Computed values

When the etch step (*O)3Si(OCH3) + HF(g) → (*O)3SiF + CH3OH(g) (HF replacing OCH3) on α-cristobalite SiO2(101) with 4.9 OCH3 per nm² (1.63 nm² cell) is calculated with transition-state theory on HSE06-D3(BJ)//r²SCAN+rVV10 with a CCSD(T) cluster correction (remark: r2SCAN+rVV10 missed its lab check on barriers), the log10 of the rate of crossing the barrier in s⁻¹ (from the gas at 1 Torr, per free site, 25 °C) is -14.0, the log10 of the rate of crossing the barrier in s⁻¹ (from the gas at 1 Torr, per free site, 250 °C) is -7.1, the log10 of the rate of crossing the barrier in s⁻¹ (from the gas at 1 Torr, per free site, 600 °C) is -3.4, the log10 of the rate constant of crossing the barrier in s⁻¹ (from the adsorbed state, 25 °C) is -10.3, the log10 of the rate constant of crossing the barrier in s⁻¹ (from the adsorbed state, 250 °C) is -0.8 and the log10 of the rate constant of crossing the barrier in s⁻¹ (from the adsorbed state, 600 °C) is 4.3.
We ran transition-state theory on rev-vdW-DF2//r²SCAN+rVV10 on the etch step (*Ge)3Ge(NH2) + HF(g) → (*Ge)2GeF(NH2) + *GeH (HF breaking the Ge-Ge back bond) on Ge(111) with every top Ge atom bearing a single H (surface area of 1.25 nm² per cell) (remark: r2SCAN+rVV10 missed its lab check on barriers; a higher saddle may lie on the way; a lower path may exist) and found that its log10 of the rate of crossing the barrier in s⁻¹ (from the gas at 1 Torr, per free site, 25 °C) is -23.3, its log10 of the rate of crossing the barrier in s⁻¹ (from the gas at 1 Torr, per free site, 250 °C) is -12.1, its log10 of the rate of crossing the barrier in s⁻¹ (from the gas at 1 Torr, per free site, 600 °C) is -6.0, its log10 of the rate constant of crossing the barrier in s⁻¹ (from the adsorbed state, 25 °C) is -23.1, its log10 of the rate constant of crossing the barrier in s⁻¹ (from the adsorbed state, 250 °C) is -7.6 and its log10 of the rate constant of crossing the barrier in s⁻¹ (from the adsorbed state, 600 °C) is 0.7.
When the etch step (*Si)(*SiH)2Si• + CHF3(g) → (*Si)(*SiH)2SiF + CHF2(g) (the dangling bond taking F from CHF3) on H-covered Si(110) with one adatom bound to each topmost Si (simulation cell of 1.25 nm²) is calculated with transition-state theory on HSE06-D3(BJ)//r²SCAN+rVV10 with a CCSD(T) cluster correction (remark: this method missed its lab check on barriers; semilocal DFT tends to lower or remove radicals' barriers), the log10 of the rate of crossing the barrier in s⁻¹ (from the gas at 1 Torr, per free site, 25 °C) is -22.8, the log10 of the rate of crossing the barrier in s⁻¹ (from the gas at 1 Torr, per free site, 250 °C) is -11.6, the log10 of the rate of crossing the barrier in s⁻¹ (from the gas at 1 Torr, per free site, 600 °C) is -5.4 and the log10 of the rate constant of crossing the barrier in s⁻¹ (from the adsorbed state, 25 °C) is -14.3.
We ran transition-state theory on HSE06-D3(BJ)//r²SCAN+rVV10 with a CCSD(T) cluster correction on the etch step (*N)2SiCl2 + HF(g) → (*N)SiCl2F + *NH (HF breaking the Si-N back bond; once the site has reacted with 1 HCl; the site also has a dative bond to *NH2) on (0001) surface of β-Si3N4 terminated by Cl (6.0 nm⁻²) and NH (6.0 nm⁻²) (simulation cell of 1.50 nm²) (remark: r2SCAN+rVV10 missed its lab check on barriers; a barrierless path may exist; includes the relief of any strain from the step before) and found that its log10 of the rate of crossing the barrier in s⁻¹ (from the gas at 1 Torr, per free site, 25 °C) is -10.1, its log10 of the rate of crossing the barrier in s⁻¹ (from the gas at 1 Torr, per free site, 250 °C) is -4.9 and its log10 of the rate of crossing the barrier in s⁻¹ (from the gas at 1 Torr, per free site, 600 °C) is -2.0.